Simulation summary

Within DFT-PBE, La2Ni4Si3Ge (Amm2) is found to have an atomic volume of 16.9 Å3/atom.

The (11-20) surface of trigonal Zn2MgO3 (#156) (9.8 Å film) was studied in r2SCAN+D3(BJ)-ATM, where its surface formation energy equals 1.41 J/m^2.

monoclinic MoWSe3Te (#12) was studied in r2SCAN+D3(BJ), where its atomic volume equals 21.8 Å3/atom.

Within DFT (LDA), Pb substituting for Al in C11b Cr2Al (I4/mmm) (1 in 9) is found to have a mean density of states in a window of roughly ±0.4 eV centred on EF of 0.803 states/eV per atom.

Within revPBE, the (100) surface of HfSiSe (P4/nmm) (7.1 Å film) (remark: doubtful: it includes the strain energy of another functional's geometry) is found to have a surface formation energy of 1.57 J/m^2.

Within PBE+D3(BJ), a two-dimensional crystal of trigonal HfTe2 (#164) (3 layers) is found to have a mean density of states in a window of roughly ±0.2 eV centred on EF of 0.279 states/eV per atom.

monoclinic LiNaCO3 (#12) was studied in r2SCAN+D3(BJ), where its calculated band-gap energy equals 5.09 eV.

Within WC, neutral V_{Se} (site 4 of 4) in monoclinic Nb3TaSe8 (#10) (24-atom cell, from the pure elements) (remark: doubtful: it includes the strain energy of another functional's geometry) is found to have an energy of formation of 3.07 eV.

Within DFT-HSE06, tetragonal Al2AsP (#115) is found to have a calculated largest gap near EF of 1.897 eV and a calculated energy of the lowest unoccupied state relative to the highest occupied state of 1.897 eV.

Within DFT (LDA), trigonal Pt2STeSe2 (#156) (remark: doubtful: it includes the strain energy of another functional's geometry) is found to have an E_f of -0.39 eV per atom.

Within DFT (LDA), the (100) surface of monoclinic AlCuAg (#12) (13.1 Å film) is found to have an E_vac − EF of 4.70 eV.

The (110) surface of Ge-IV (7.3 Å film, hydrogen-capped) was studied in DFT (LDA), where its film thickness t between the outermost non-hydrogen atom centers equals 6.920 Å and its closest contact distance among atoms other than hydrogen equals 2.390 Å.